Compound & System & Theory & Remark & Core-level Al 2p3/2 binding energy (from the vacuum level of the adsorbate-free surface, calibrated to one measured line) [eV] \\
\hline
amorphous Al2O3 with 7.2 OH per nm² & surface Al atom (bonded to 4 O, and to N of the adsorbate; 1.7 Å below the adsorbate-free surface's top heavy atom) beside intact adsorbed SiH2(NEt2)2, coverage 0.45 per nm² & r²SCAN ΔSCF on r²SCAN+rVV10 geometries & its lab check passed, but had no case like this; one small patch, and a learned potential made the glass; the surface is metastable, as it has a lower form; its calibration, in a metal, may not carry over & 79.78 \\